Calculated properties

Sr$_2$SF$_2$ [I4/mmm] | AFQMC | atomisation energy per atom 5.056 eV/atom
SnSi$_5$ [Imm2] | AFQMC | atomisation energy per atom 4.471 eV/atom
CsH [R3m] | AFQMC | atomisation energy per atom 1.789 eV/atom [expt.: CsH (Fm-3m): cohesive energy = 82 kcal/mol (atomization energy per formula unit)]
CdBeSeTe [Pmm2] | AFQMC | atomisation energy per atom 3.007 eV/atom
wurtzite CdSe [P63mc] | AFQMC | atomisation energy per atom 2.610 eV/atom [expt.: cohesive energy = 108.8 kcal/mol (atomization energy per formula unit)]
β-indium(I) chloride | AFQMC | atomisation energy per atom 2.986 eV/atom [expt.: InCl (P213): cohesive energy = 2.95 eV per atom]
NaLiBe$_2$P$_2$ [P-3m1] | AFQMC | atomisation energy per atom 3.427 eV/atom
K$_3$H$_2$F [P-3m1] | AFQMC | atomisation energy per atom 2.502 eV/atom
CaAgPO4 [I-4] | AFQMC | atomisation energy per atom 5.065 eV/atom
zinc-blende cadmium(II) sulfide | AFQMC | atomisation energy per atom 2.857 eV/atom [expt.: CdS (phase not stated): cohesive energy = 132 kcal/mol, or 2.86 eV per atom (four-coordinate structure)]
Al$_2$SSe$_2$ [Imm2] | AFQMC | atomisation energy per atom 4.208 eV/atom
NaCaAs [F-43m] | AFQMC | atomisation energy per atom 2.939 eV/atom
LiAlS$_2$ (lithium aluminum disulfide) [P3m1] | AFQMC | atomisation energy per atom 4.240 eV/atom
InAl$_3$P$_3$Sb [P3m1] | AFQMC | atomisation energy per atom 3.831 eV/atom
CsNaH$_2$ [R3m] | AFQMC | atomisation energy per atom 1.819 eV/atom
CaO$_2$ (calcium peroxide) [Immm] | AFQMC | atomisation energy per atom 4.586 eV/atom